DFT results

crystal  space group  case  theory  remark  result  lab value
WMoSi4  Cmmm  -  PET-OMat-S (machine-learned potential)  -  min. optical phonon freq. at Γ (imag. as negative) 182.2 cm^-1  -
β1-trinickel silicide  -  -0.8% uniaxial deformation along [110]  GGA-PBEsol  -  ρ_calc 8.207 g/cm³; average nearest-neighbor distance 2.428 Å; minimum distance from Si to its nearest neighbors 2.428 Å; longest center-to-vertex distance in the Si coordination polyhedron 2.449 Å; average Poisson strain 0.220 %  unstrained Ni3Si (cubic, Pm-3m): density 7.9 g/cm³
hexagonal close-packed magnesium  -  -  GGA-PBEsol  without LO-TO splitting  highest-frequency Γ mode without LO–TO splitting 257 cm^-1  highest zone-centre phonon 7.23 THz (hcp, 290 K, Γ3+ mode, from force-constant fit to measured phonon data)
cadmium chloride  R-3m  -  PET-MAD-S 1.6+D3(BJ) (machine-learned potential)  -  min. optical phonon freq. at Γ (imag. as negative) 132.1 cm^-1; average κ_L at 300 K 2.610 W/m-K; phonon thermal conductivity perpendicular to the c-axis at 300 K 3.402 W/m-K; lattice thermal conductivity κ_L along c at 300 K 1.027 W/m-K; average lattice thermal conductivity of the isotopically pure crystal at 300 K 2.632 W/m-K  -